Calculated properties

r2SCAN gives BaY₂Si₂S₈ (Cc) an energy above hull of 10 meV/atom, a cohesive energy of 5.03 eV/atom and a density of 3.36 g/cm³.

r2SCAN predicts that TiGeO₄ (Cmmm) has a volume of 10 Å³ per atom.